Relaxed structures from a DFT study of the aqueous equilibrium [Sc(H2PO4)(H2O)5]²⁺ + H2PO4⁻ ⇌ [Sc(H2PO4)2(H2O)4]⁺ + H2O; ligand, in any protonation state: phosphate

They can include metastable forms and fragments. Learned potentials proposed many of the starting structures.

A dissolved species (14 H, 13 O, 2 P and 1 Sc atoms, charge +1, singlet), relaxed in B3LYP-D4 in a continuum of water:
30
pbc="F F F"
Sc 0.449 -0.661 -0.627
O 0.644 -0.292 1.394
P 0.298 0.866 2.323
O 0.436 2.214 1.672
O 1.225 0.839 3.605
O -1.155 0.635 2.909
O -3.263 1.933 -1.408
P -2.157 1.439 -0.385
O -1.063 0.673 -1.12
O -1.611 2.843 0.086
O -2.736 0.636 0.753
O 2.639 -1.16 -0.413
O 1.532 1.343 -0.741
O 0.881 -0.571 -2.789
O -1.428 -1.687 0.093
O 0.555 -2.814 -1.138
H 1.257 -0.009 4.084
H -1.85 0.601 2.185
H -3.835 1.228 -1.76
H -0.827 2.743 0.705
H 2.943 -1.403 0.476
H 3.083 -1.767 -1.026
H 1.249 1.875 0.04
H 2.489 1.225 -0.637
H 1.101 0.288 -3.185
H 1.457 -1.227 -3.214
H -2.048 -1.012 0.463
H -1.309 -2.359 0.784
H 1.291 -3.168 -1.664
H -0.249 -3.25 -1.464

A dissolved species (12 H, 12 O, 2 P and 1 Sc atoms, charge +1, singlet), relaxed in B3LYP-D4 in a continuum of water:
27
pbc="F F F"
Sc 0.395 0.527 -0.324
O 0.322 -1.515 -0.331
P -0.36 -2.618 0.47
O 0.323 -4.017 0.16
O -1.823 -2.792 0.216
O -0.039 -2.351 2.004
O -1.27 0.554 -1.761
P -2.353 0.495 -0.691
O -1.574 0.674 0.608
O -3.199 -0.816 -0.701
O -3.498 1.56 -0.913
O 1.294 0.933 -2.275
O 2.595 0.214 -0.038
O 0.627 2.675 -0.014
O 0.654 0.363 1.938
H 1.286 -4.047 0.299
H 0.242 -1.419 2.174
H -2.687 -1.629 -0.347
H -3.189 2.473 -1.048
H 0.762 1.351 -2.97
H 2.212 1.227 -2.394
H 2.851 -0.522 0.542
H 3.132 0.973 0.246
H 1.283 3.199 -0.501
H 0.541 3.079 0.865
H 1.506 0.601 2.339
H -0.032 0.829 2.447

A dissolved species (14 H, 13 O, 2 P and 1 Sc atoms, charge +1, singlet), relaxed in B3LYP-D4 in a continuum of water:
30
pbc="F F F"
Sc 0.466 -0.673 -0.605
O 0.585 -0.319 1.427
P 0.16 0.81 2.362
O 0.293 2.165 1.715
O 0.95 0.705 3.733
O -1.3 0.539 2.896
O -3.287 1.821 -1.483
P -2.199 1.353 -0.43
O -1.063 0.622 -1.136
O -1.704 2.767 0.065
O -2.789 0.528 0.687
O 2.638 -1.166 -0.29
O 1.514 1.355 -0.651
O 0.998 -0.5 -2.746
O -1.398 -1.757 0.054
O 0.608 -2.8 -1.22
H 1.896 0.927 3.676
H -1.968 0.509 2.147
H -3.823 1.1 -1.859
H -0.938 2.678 0.709
H 2.915 -1.329 0.626
H 3.114 -1.809 -0.838
H 1.194 1.866 0.13
H 2.472 1.266 -0.525
H 1.266 0.37 -3.086
H 1.574 -1.152 -3.176
H -2.046 -1.103 0.412
H -1.279 -2.431 0.743
H -0.193 -3.223 -1.57
H 1.345 -3.118 -1.766

A dissolved species (12 H, 12 O, 2 P and 1 Sc atoms, charge +1, singlet), relaxed in B3LYP-D4 in a continuum of water:
27
pbc="F F F"
Sc 0.654 -0.734 0.075
O -0.54 -0.059 1.556
P -1.047 1.293 2.082
O -0.101 2.412 1.765
O -1.337 1.178 3.642
O -2.513 1.516 1.568
O -0.579 -0.227 -1.451
P -1.715 0.688 -1.884
O -2.83 0.921 -0.926
O -1.094 2.11 -2.254
O -2.351 0.091 -3.214
O 2.001 -1.414 -1.487
O -0.139 -2.731 0.339
O 1.606 1.197 0.174
O 2.258 -1.373 1.425
H -0.549 1.274 4.204
H -2.648 1.294 0.585
H -0.277 2.084 -2.782
H -1.712 -0.212 -3.883
H 2.902 -1.755 -1.368
H 1.84 -1.332 -2.44
H -0.57 -3.002 1.167
H 0.282 -3.524 -0.033
H 1.832 1.661 -0.648
H 1.058 1.824 0.737
H 2.482 -2.309 1.549
H 3.087 -0.873 1.501

A dissolved species with 12 outer waters (38 H, 25 O, 2 P and 1 Sc atoms, charge +1, singlet), relaxed in B3LYP-D4 in a continuum of water:
66
pbc="F F F"
Sc 0.427 -0.375 -0.557
O 0.267 0.345 1.383
P -0.096 1.665 2.059
O 0.363 2.86 1.249
O 0.463 1.653 3.526
O -1.652 1.731 2.321
O -2.624 2.406 -2.52
P -1.815 2.063 -1.228
O -0.719 1.049 -1.533
O -1.162 3.459 -0.872
O -2.708 1.579 -0.096
O 2.358 -1.217 0.288
O 1.831 1.474 -0.67
O 1.317 -0.708 -2.539
O -1.691 -0.968 -0.042
O 0.222 -2.588 -0.775
H 1.419 1.267 3.609
H -2.168 1.707 1.458
H -3.265 1.65 -2.818
H -0.571 3.382 -0.068
H 2.172 -1.625 1.173
H 2.748 -1.916 -0.284
H 1.366 2.16 -0.139
H 2.688 1.365 -0.206
H 1.628 0.116 -2.993
H 0.667 -1.152 -3.16
H -2.209 -0.135 0.066
H -1.759 -1.447 0.834
H 1.005 -3.032 -1.167
H -0.554 -2.912 -1.259
O -1.803 -2.174 2.331
H -1.556 -1.603 3.099
H -2.674 -2.535 2.554
O -5.327 0.93 -0.611
H -4.409 1.161 -0.33
H -5.555 0.137 -0.104
O -4.229 0.505 -3.104
H -4.785 0.572 -2.289
H -3.704 -0.319 -2.961
O -2.713 -1.742 -2.489
H -2.408 -1.557 -1.568
H -3.244 -2.55 -2.432
O -1.114 -0.653 4.553
H -0.558 0.127 4.364
H -0.582 -1.193 5.157
O 1.526 -1.764 2.777
H 0.762 -1.203 2.536
H 1.156 -2.587 3.13
O 2.77 0.56 3.698
H 2.48 -0.368 3.567
H 3.274 0.763 2.879
O 3.936 0.861 1.122
H 4.887 0.805 0.944
H 3.554 -0.004 0.842
O 2.079 1.747 -3.398
H 2.09 1.905 -2.428
H 2.998 1.858 -3.687
O 2.766 -2.97 -1.745
H 3.423 -3.546 -2.162
H 2.578 -2.243 -2.372
O -0.494 -1.863 -4.096
H -1.312 -1.879 -3.54
H -0.284 -2.793 -4.27
O 3.036 3.589 1.783
H 2.077 3.453 1.634
H 3.413 2.715 1.577

A dissolved species with 12 outer waters (36 H, 24 O, 2 P and 1 Sc atoms, charge +1, singlet), relaxed in B3LYP-D4 in a continuum of water:
63
pbc="F F F"
Sc -0.315 -0.487 0.044
O -1.416 0.421 1.515
P -1.786 1.84 1.945
O -0.716 2.834 1.54
O -2.069 1.881 3.49
O -3.199 2.225 1.373
O -1.301 0.45 -1.438
P -2.395 1.328 -2.01
O -3.576 1.561 -1.108
O -1.755 2.721 -2.399
O -2.868 0.665 -3.369
O 1.129 -1.258 -1.313
O -1.672 -2.094 -0.377
O 0.957 1.34 0.099
O 0.756 -1.534 1.606
H -1.245 1.739 4.072
H -3.343 1.993 0.395
H -0.764 2.647 -2.527
H -2.531 -0.276 -3.458
H 1.936 -1.816 -1.148
H 1.111 -0.97 -2.26
H -2.629 -1.838 -0.248
H -1.513 -3.025 -0.043
H 1.075 1.687 -0.82
H 0.433 2.031 0.59
H 1.079 -2.463 1.459
H 1.532 -0.997 1.905
O -1.061 -4.514 0.495
H -0.087 -4.444 0.634
H -1.178 -5.207 -0.173
O 0.86 2.162 -2.548
H 0.844 1.324 -3.069
H 1.495 2.745 -2.992
O -1.749 -1.741 -3.338
H -1.709 -1.982 -2.389
H -2.104 -2.514 -3.803
O -4.13 -1.059 -0.071
H -4.035 -0.144 -0.417
H -4.846 -1.452 -0.592
O 4.778 -1.24 0.828
H 4.12 -0.629 1.238
H 5.408 -0.667 0.365
O 0.086 1.584 4.909
H 0.701 2.153 4.377
H 0.43 0.681 4.823
O 1.592 -4.014 1.014
H 2.264 -3.729 0.345
H 2.071 -4.526 1.683
O 0.65 -0.335 -3.785
H 1.146 -0.618 -4.567
H -0.208 -0.815 -3.814
O 3.239 -2.784 -0.742
H 3.884 -2.232 -0.218
H 3.743 -3.19 -1.464
O 2.761 0.261 1.933
H 2.275 0.821 1.286
H 2.865 0.8 2.732
O -1.125 5.061 -0.01
H -1.103 5.808 0.605
H -1.006 4.267 0.563
O 1.367 3.315 3.256
H 0.658 3.186 2.58
H 2.19 3.065 2.81

A dissolved species with 12 outer waters (40 H, 26 O, 2 P and 1 Sc atoms, charge +1, singlet), relaxed in B3LYP-D4 in a continuum of water:
69
pbc="F F F"
Sc 0.332 0.196 -0.337
O 0.601 0.255 1.733
P 0.341 1.176 2.915
O 0.419 2.644 2.566
O 1.287 0.809 4.104
O -1.1 0.831 3.518
O -3.331 2.925 -0.374
P -2.186 2.358 0.532
O -1.085 1.737 -0.311
O -1.58 3.654 1.241
O -2.766 1.405 1.55
O 2.483 -0.347 -0.88
O 1.644 2.174 0.064
O -0.214 -1.045 -2.109
O -1.661 -0.783 0.217
O 0.891 -2.016 0.243
H 2.099 0.212 3.857
H -1.826 1.039 2.85
H -3.005 3.399 -1.228
H -0.793 3.384 1.818
H 2.452 -1.314 -0.766
H 2.786 -0.162 -1.81
H 1.22 2.583 0.849
H 2.527 1.916 0.393
H 0.414 -1.038 -2.847
H -0.463 -1.992 -1.952
H -2.154 -0.17 0.806
H -1.702 -1.672 0.662
H 1.026 -2.256 1.192
H 0.333 -2.714 -0.162
O 0.685 1.395 -2.332
H 0.927 2.283 -2.022
H -0.173 1.495 -2.826
O -0.732 -3.563 -1.351
H -1.639 -3.773 -1.084
H -0.413 -4.327 -1.895
O 0.175 -5.657 -2.835
H 1.072 -5.93 -2.584
H 0.237 -5.455 -3.782
O -3.209 -0.183 -2.088
H -2.671 -0.45 -1.31
H -3.977 0.273 -1.711
O 2.99 0.395 -3.401
H 2.101 0.806 -3.293
H 2.879 -0.292 -4.076
O 3.92 0.756 1.161
H 3.59 0.246 0.385
H 4.859 0.92 0.988
O -1.033 -1.96 3.955
H -1.151 -0.986 3.907
H -1.319 -2.223 4.843
O 1.39 -2.661 2.846
H 0.565 -2.445 3.345
H 1.565 -3.599 3.016
O 3.224 -0.681 3.426
H 2.695 -1.467 3.153
H 3.534 -0.249 2.593
O -1.718 1.591 -3.525
H -1.799 1.371 -4.465
H -2.285 0.936 -3.037
O -1.947 -3.074 1.601
H -1.277 -3.729 1.35
H -1.666 -2.752 2.489
O -0.244 4.994 -0.981
H -0.632 4.65 -0.151
H 0.557 4.461 -1.104
O -2.392 4.045 -2.482
H -2.115 3.232 -2.968
H -1.565 4.415 -2.091
